With r2SCAN+rVV10, we obtain for Sn3SiO5 (C2) an enthalpy of formation of -1.95 eV/atom.
With r2SCAN+rVV10, we obtain for Tl4SnS3 (Pna21) a G-modulus of 11 GPa and a tensile modulus of 28 GPa.
With DFT (r2SCAN), we obtain for Y₂MgRuO₆ (P2₁/c) a calculated E_g (direct) of 0.55 eV.
Calculations on ScSbO (P4/nmm) with r2SCAN+rVV10 yield a mean atomic volume of 17.5 Å^3/atom.
Calculations on Pd₆Se (Pnma) with DFT (r2SCAN) yield a mean atomic volume of 15.9 Å^3/atom.
Calculations on YTi₂O₅ (Pmn2₁) with hybrid DFT (HSE06) yield an average altermagnetic spin splitting (HSE06) of 0.001 eV.
With DFT (r2SCAN), we obtain for SrAlO₂F (Pnma) a mean atomic volume of 13.9 Å^3/atom.
Calculations on MoNBr₂ (Ama2) with r2SCAN+U+rVV10 yield an E(lowest non-altermagnetic order) − E(lowest altermagnetic order) of -0.1 meV per magnetic atom.
Calculations on Cd₈Os₃Nb₅O₂₈ (R3̄m) with DFT (r2SCAN) yield a magnetic moment per atom of 0.00 Bohr magnetons per atom.
Calculations on Mg₉CoPd₂Au₆ (P3̄1m) with DFT (r2SCAN) yield an enthalpy of formation of -0.55 eV/atom.
Calculations on Ti₃C (P3̄m1) with DFT (r2SCAN) yield an enthalpy of formation of -0.51 eV/atom.
Calculations on Mg₂(SO₄)S (P2/c) with r2SCAN+rVV10 yield a magnetic moment per atom of 0.00 Bohr magnetons per atom.
Calculations on ScBeAlC2 (P3m1) with DFT (r2SCAN) yield a magnetic moment per atom of 0.00 Bohr magnetons per atom.
Calculations on AcFe₄Al₈ (I4/mmm) with DFT (r2SCAN) yield a mean atomic volume of 15.8 Å^3/atom.
With DFT (r2SCAN), we obtain for Hf₂Mo₂N (Pmmm) a mean atomic volume of 15.4 Å^3/atom.
With DFT (r2SCAN), we obtain for Ti₃S (Cmcm) an enthalpy of formation of -0.92 eV/atom.